According to rev-vdW-DF2, CH2CO adsorbed on Ir(100) has a shortest C–Ir bond length between adsorbate and surface of 2.03 Å, a shortest O–Ir bond length between adsorbate and surface of 2.13 Å, a C–H bond length in the adsorbate of 1.09 Å, an intra-adsorbate C–C bond length of 1.43 Å and a C–O bond length in the adsorbate of 1.38 Å.